Calculated properties

When a wurtzite-phase Al₀.₆₇Sc₀.₃₃N (0001) layer between two grounded Ti-terminated TiN (111) contacts (8 cation planes thick, ordered alloy with zigzag chains of the rarer cation, rock-salt TiN strained to fit the film, abrupt single-domain model, with 1/3 H added for each outermost cation at its top interface, polarized away from the top interface, planes counted from the interface that the polarization points away from) is calculated with r²SCAN+rVV10 (remark: not checked against measurements; the electrode is strained by up to 5.6%), the g(E_F) for cation layer 1 is 0.038 per eV per cation, the g(E_F) for cation layer 2 is 0.0051 per eV per cation, the g(E_F) for cation layer 3 is 0.00048 per eV per cation, the g(E_F) for cation layer 4 is 7.8e-05 per eV per cation, the g(E_F) for cation layer 5 is 0.00020 per eV per cation and the g(E_F) for cation layer 6 is 0.00096 per eV per cation.

When a Cu(Ti) center in rutile TiO₂ (P4₂/mnm) (net spin 1 μB at charge -2 and 0 μB at charge -3) is calculated with DD-r²SCAN (remark: depends on the cell's size), the (3-/2-) level relative to the valence band maximum is 2.91 eV and the (3-/2-) level's depth below the conduction band minimum is 0.56 eV.